Computed values

transition-state theory on optB88-vdW//r2SCAN+rVV10 run on a-Al2O3 (7.2 OH/nm²), bis(tert-butylimido)bis(dimethylamido)molybdenum adsorbed on a full inhibitor layer of bis(dimethylamino)dimethylsilane (bound by SiMe2(NMe2)2 + H* → SiC4H12N* + C2H7N; 1.8 per nm²), less one molecule per cell,, 1.11 nm² cell (remark: not checked against measurements; crowded by its periodic images; it binds more strongly between the inhibitors; one patch of a glass that a learned potential made; rates may be too high at low temperature; the slab has a lower form; with estimated vibrations) finished: Arrhenius desorption activation energy of the intact molecule at 250 °C = 1.51 eV, log10 of the rate coefficient for molecular desorption in s⁻¹ at 150 °C = 1.7, log10 of the rate coefficient for molecular desorption in s⁻¹ at 250 °C = 5.1, log10 of the rate coefficient for molecular desorption in s⁻¹ at 350 °C = 7.5
DFT-LDA run on polar orthorhombic (Pca21) HfO2 with Ti on 6.25% of the cation sites, (111) film at -3% biaxial strain, one quasi-random Hf30Ti2O64 cell, uniform polarization reversal with the polar and spacer layers swapping roles (remark: not checked against measurements) finished: energy barrier to polarisation reversal, ΔEb = 47.1 meV per formula unit, energy difference between the reversed and initial states at fixed dopant positions = 0.0 meV per formula unit, half of the polarisation reversal 2P_s along the c-axis = 64.2 μC/cm2